Computed values

AgLaAsF in P4/nmm | r²SCAN with spin–orbit coupling | valence-band spin splitting: 0.00 meV | valence-band spin-splitting constant: 0.00 eV Å | spin-orbit-induced spin splitting in the conduction band: 0.00 meV | conduction-band spin-splitting coefficient α: 0.00 eV Å
Rb4GeBr6 in R-3c | r²SCAN with spin–orbit coupling | valence-band spin splitting: 0.00 meV | valence-band spin-splitting constant: 0.00 eV Å | spin-orbit-induced spin splitting in the conduction band: 0.00 meV | conduction-band spin-splitting coefficient α: 0.00 eV Å
AgLaSrSe3 in Pnma | r²SCAN with spin–orbit coupling | valence-band spin splitting: 0.00 meV | valence-band spin-splitting constant: 0.00 eV Å | spin-orbit-induced spin splitting in the conduction band: 0.00 meV | conduction-band spin-splitting coefficient α: 0.00 eV Å
C4H12N2O13Si6 in C2/c | r²SCAN with spin–orbit coupling | valence-band spin splitting: 0.00 meV | valence-band spin-splitting constant: 0.00 eV Å | spin-orbit-induced spin splitting in the conduction band: 0.00 meV | conduction-band spin-splitting coefficient α: 0.00 eV Å
CsLiCdO2 in C2/m | r²SCAN with spin–orbit coupling | valence-band spin splitting: 0.00 meV | valence-band spin-splitting constant: 0.00 eV Å | spin-orbit-induced spin splitting in the conduction band: 0.00 meV | conduction-band spin-splitting coefficient α: 0.00 eV Å
ZrHf2Li6N6 in P-31m | r²SCAN with spin–orbit coupling | valence-band spin splitting: 0.00 meV | valence-band spin-splitting constant: 0.00 eV Å | spin-orbit-induced spin splitting in the conduction band: 0.00 meV | conduction-band spin-splitting coefficient α: 0.00 eV Å
ZrNCl in R-3m | r²SCAN with spin–orbit coupling | valence-band spin splitting: 0.00 meV | valence-band spin-splitting constant: 0.00 eV Å | spin-orbit-induced spin splitting in the conduction band: 0.00 meV | conduction-band spin-splitting coefficient α: 0.00 eV Å
Sn2PbSrBr8 in P2/m | r²SCAN with spin–orbit coupling | valence-band spin splitting: 0.00 meV | valence-band spin-splitting constant: 0.00 eV Å | spin-orbit-induced spin splitting in the conduction band: 0.00 meV | conduction-band spin-splitting coefficient α: 0.00 eV Å
Sc2Ba2O5 in P4/mmm | r²SCAN with spin–orbit coupling | valence-band spin splitting: 0.00 meV | valence-band spin-splitting constant: 0.00 eV Å | spin-orbit-induced spin splitting in the conduction band: 0.00 meV | conduction-band spin-splitting coefficient α: 0.00 eV Å
C16H8Ag2F6N2O4 in C2/c | r²SCAN with spin–orbit coupling | valence-band spin splitting: 0.00 meV | valence-band spin-splitting constant: 0.00 eV Å | spin-orbit-induced spin splitting in the conduction band: 0.00 meV | conduction-band spin-splitting coefficient α: 0.00 eV Å
Na3B3O4(OH)4 in Cc | r²SCAN with spin–orbit coupling | valence-band spin splitting: 2 meV | spin-orbit-induced spin splitting in the conduction band: 0.00 meV
SrMg2O3 in Immm | r²SCAN with spin–orbit coupling | valence-band spin splitting: 0.00 meV | valence-band spin-splitting constant: 0.00 eV Å | spin-orbit-induced spin splitting in the conduction band: 0.00 meV | conduction-band spin-splitting coefficient α: 0.00 eV Å